Within r2SCAN on HSE06 geometries, the Si_i-Sn_Si associate in diamond cubic Si (Fd-3m, no. 227) (charge +1, spin 1/2, about Cs symmetry, nucleus: Si with 4 Si at 2.35 to 2.38 Å, 3.06 Å from the atom with the most spin, mean of 2 alike) (remark: this charge is never the stable one; the isotropic part lacks core polarization) is found to have an isotropic part of the ²⁹Si hyperfine tensor of -16.0 MHz and an anisotropic part b of the silicon-29 hyperfine interaction (where A∥ = a + 2b) of -1.48 MHz.